rhombohedral BiAl3O6 (R3), Ge replacing Bi (Ge_Bi), 1-in-4 replacement | PBE+D3(BJ) (remark: doubtful: it includes the strain energy of another functional's geometry) | substitution energy E_sub: 0.50 eV
hexagonal ordered W0.5Mo0.5Te2 (P-6m2), In replacing Mo (In_Mo), 1-in-4 replacement | PBE (remark: doubtful: it includes the strain energy of another functional's geometry) | substitution energy E_sub: 2.30 eV